Calculated properties

| formula | system | functional | remark | charge-state transition level (−4/−6) referenced to the VBM [eV] |
|---|---|---|---|---|
| α-BeO | B-on-Be substitution neighboring a B-on-Be substitution (B_{Be}–B_{Be}) | r2SCAN | the host may rearrange around B_Be–B_Be(-4); B_Be–B_Be(-4) may not be converged; B_Be–B_Be(-6) has rearranged away from the named sites; some electrons of B_Be–B_Be(-6) may be the host's own; B_Be–B_Be(-6) may not be converged | 8.27 |